DFT results

compound & symmetry & system & theory & remark & result \\
\hline
Y2SnTe4 & C2/m & - & r2SCAN+rVV10 & - & lattice thermal conductivity along a at 300 K by the Boltzmann equation in r2SCAN 0.94 W/(m K); lattice thermal conductivity along b at 300 K by the Boltzmann equation in r2SCAN 1.45 W/(m K); lattice thermal conductivity along c at 300 K by the Boltzmann equation in r2SCAN 1.01 W/(m K); free path beyond which half of the heat is carried at 300 K by the Boltzmann equation in r2SCAN 16.5 nm; mean lattice thermal conductivity with one isotope of each element at 300 K by the Boltzmann equation in r2SCAN 1.16 W/(m K); share of the heat-carrying phonons' scattering that is by four-phonon collisions at 300 K by the Boltzmann equation in r2SCAN 8.6 % \\
Ca4Ta2O9 & P-3c1 & - & G0W0@r2SCAN (with r2SCAN's spin-orbit coupling added) & - & computed least direct gap by G0W0 with spin-orbit coupling 6.99 eV; computed excess of the least direct gap over the band gap by G0W0 with spin-orbit coupling 0.00 eV \\
La3Ni4As4 & Immm & - & r²SCAN & - & density 7.57 g/cm³; energy above competing phases 47 meV/atom; cohesive energy 4.85 eV/atom; states at Fermi level 0.44 per eV per atom \\
Al5As3S3 & Pmm2 & - & r2SCAN+rVV10 & - & shear modulus 30 GPa; Young's modulus 75 GPa \\
Sc2Rh3Ge5 & C2/c & (2 0 -1) facet & r²SCAN & - & surface energy 1.05 J/m² \\
Ta2Co3Si & P63/mmc & - & r²SCAN & - & density 12.55 g/cm³; energy above competing phases 14 meV/atom; cohesive energy 6.19 eV/atom; states at Fermi level 0.91 per eV per atom \\
SrFeSbO5 & Pbam & - & r²SCAN & - & shear modulus 59 GPa; Young's modulus 153 GPa \\
Tm5Rh4Ge10 & P4/mbm & (3 1 0) facet & r²SCAN & - & surface energy 1.39 J/m² \\
Ba3GaN3 & P63/m & - & r²SCAN & - & static dielectric constant 19.1 \\
MgHgTe2 & I-42d & temperature: 300 & r2SCAN+rVV10 & - & lattice thermal conductivity in its best direction at 300 K by the Boltzmann equation in r2SCAN 0.70 W/(m K); mean lattice thermal conductivity with one isotope of each element at 300 K by the Boltzmann equation in r2SCAN 0.67 W/(m K); share of the heat-carrying phonons' scattering that is by four-phonon collisions at 300 K by the Boltzmann equation in r2SCAN 37.0 %; free path beyond which half of the heat is carried at 300 K by the Boltzmann equation in r2SCAN 20.7 nm; lattice thermal conductivity along a at 300 K by the Boltzmann equation in r2SCAN 0.64 W/(m K); lattice thermal conductivity along b at 300 K by the Boltzmann equation in r2SCAN 0.64 W/(m K) \\
Ni2Mn3O8 & C2/m & temperature: 300 & HSE06 & - & share of the heat-carrying phonons' scattering that is by four-phonon collisions at 300 K by the Boltzmann equation in HSE06 3.0 %; free path beyond which half of the heat is carried at 300 K by the Boltzmann equation in HSE06 107.2 nm \\
Y3CuSiS7 & P63 & - & HSE06+D3 & - & volume 19.0 Å³ per atom \\
SrAg2GeSe4 & I222 & (0 1 0) facet & r2SCAN+rVV10 & - & ionization potential 5.31 eV \\
CaZn2 & Imma & - & linear response in r2SCAN & - & electron-phonon coupling λ in r2SCAN 0.38 \\
Sc3TiN4 & Cmmm & - & r²SCAN & - & phonon-limited resistivity at 300 K along the best direction in r2SCAN, with any correction for spin-orbit coupling 13.40 μΩ cm \\
ZnMnTi2O6 & R3 & - & r2SCAN+U & - & free path beyond which half of the heat is carried at 300 K by the Boltzmann equation in r2SCAN+U 37.6 nm; share of the heat-carrying phonons' scattering that is by four-phonon collisions at 300 K by the Boltzmann equation in r2SCAN+U 11.6 %; share of the lattice thermal conductivity in r2SCAN+U at 300 K that is left in grains of 50 nm 58.2 % \\
Ba2Ag2Sn & C2/c & - & r²SCAN & - & formation energy -0.49 eV per atom \\
BaRuO4 & I41/a & - & Boltzmann equation in r2SCAN & - & share of the lattice thermal conductivity that is tunnelling between modes at 300 K by the Boltzmann equation in r2SCAN 22.03 %; mean width of the phonons, as a share of their frequency, in r2SCAN at 300 K 5.3 % \\
zinc-blende GaBi & F-43m & start: HSE06 & G0W0@HSE06 with spin-orbit coupling & - & margin of the class by G0W0 1.85 eV; inversion energy by G0W0 (negative if inverted) -1.85 eV \\
NaAg3Ga2 & P6/mmm & (11-21) facet & r²SCAN & - & surface energy 0.74 J/m² \\
Y3Cu3Sb4 & I-43d & - & r2SCAN, for one domain at 0 K & - & size of the longitudinal piezoelectric coefficient d along c 0.0 pC/N \\
TcAlSi & I4mm & - & r2SCAN+rVV10 & - & net magnetic moment 0.00 μB per atom \\
In6Se7 & P21/m & temperature: 600, bands: hse06 & Boltzmann transport with scattering in proportion to the density of states (r2SCAN's bands fitted to HSE06's, with spin-orbit coupling) & - & Seebeck coefficient without doping at 600 K, with scattering in proportion to the density of states -110 μV/K \\
Nd6C3F2 & C2/m & - & r²SCAN & without scattering by electrons; metallic, and in good metals electrons carry most of the heat; the lattice part leaves out scattering by electrons, so may be too high & lattice thermal conductivity along a at 300 K by the Boltzmann equation in r2SCAN 3.65 W/(m K); lattice thermal conductivity along b at 300 K by the Boltzmann equation in r2SCAN 3.34 W/(m K); lattice thermal conductivity along c at 300 K by the Boltzmann equation in r2SCAN 1.40 W/(m K); mean lattice thermal conductivity with one isotope of each element at 300 K by the Boltzmann equation in r2SCAN 2.75 W/(m K); lattice thermal conductivity in its best direction at 300 K by the Boltzmann equation in r2SCAN 3.65 W/(m K) \\
orthorhombic Sr2Si & - & - & r²SCAN & - & electron-phonon coupling λ with 0.1 electrons per atom in r2SCAN 0.44; logarithmic mean energy of the phonons that couple with 0.1 electrons per atom in r2SCAN 9.5 meV; superconducting temperature by anisotropic theory with 0.1 electrons per atom in r2SCAN 0.8 K; superconducting temperature with 0.1 electrons per atom in r2SCAN 0.7 K \\
ordered ZnSn0.5Ge0.5N2 & Pc & temperature: 300 & HSE06 & - & lattice thermal conductivity in its best direction at 300 K by the Boltzmann equation in HSE06 48.28 W/(m K); mean lattice thermal conductivity with one isotope of each element at 300 K by the Boltzmann equation in HSE06 48.12 W/(m K); share of the heat-carrying phonons' scattering that is by four-phonon collisions at 300 K by the Boltzmann equation in HSE06 3.6 %; free path beyond which half of the heat is carried at 300 K by the Boltzmann equation in HSE06 410.9 nm; lattice thermal conductivity along a at 300 K by the Boltzmann equation in HSE06 43.73 W/(m K); lattice thermal conductivity along b at 300 K by the Boltzmann equation in HSE06 43.56 W/(m K) \\
TlLaS2 & R-3m & temperature: 300, mass of: La, mass: 88.9 & Boltzmann equation in r2SCAN+rVV10, with La's mass set to 88.9 & - & mean lattice thermal conductivity at 300 K by the Boltzmann equation in r2SCAN, with one element's mass changed 2.05 W/(m K); lattice thermal conductivity in its best direction at 300 K by the Boltzmann equation in r2SCAN, with one element's mass changed 2.38 W/(m K); lattice thermal conductivity in its worst direction at 300 K by the Boltzmann equation in r2SCAN, with one element's mass changed 1.37 W/(m K); ratio of the best direction's lattice thermal conductivity to the worst's at 300 K by the Boltzmann equation in r2SCAN, with one element's mass changed 1.74; mean lattice thermal conductivity with one isotope of each element at 300 K by the Boltzmann equation in r2SCAN, with one element's mass changed 2.05 W/(m K); mean width of the phonons, as a share of their frequency, at 300 K by the Boltzmann equation in r2SCAN, with one element's mass changed 3.20 % \\
Ti3AlC2 & P63/mmc & - & r²SCAN & - & product of λ and the phonons' mean square energy in r2SCAN, with any correction for spin-orbit coupling 424 meV²; logarithmic mean energy of the phonons that couple in r2SCAN, with any correction for spin-orbit coupling 37.2 meV; thermodynamic critical field at 0 K 0 mT \\
Y3NiZn3Ge2 & P-62m & - & time-dependent r2SCAN & - & main peak of electron energy loss by TDDFT 15.3 eV \\
HfWSi & Pnma & (1 1 2) facet & r²SCAN & - & work function 4.31 eV \\
BaCdF4 & Cmc21 & - & r2SCAN+rVV10 & - & bulk modulus 49 GPa \\
ordered MgGeAs1.5P0.5 & C2 & (1 0 0) facet & r²SCAN & - & surface energy 0.82 J/m² \\